Simulation summary

compound	space group	case	method	formation energy [eV]
AgCu8In3	Cm	neutral In vacancy (next to 3 Ag, 12 Cu and 1 In), 36-atom cell, from the pure elements	DFT (PBEsol)	1.9
HfZr3O8	C222	neutral O vacancy (site 3 of 3), 36-atom cell, from the pure elements	r2SCAN meta-GGA	6.7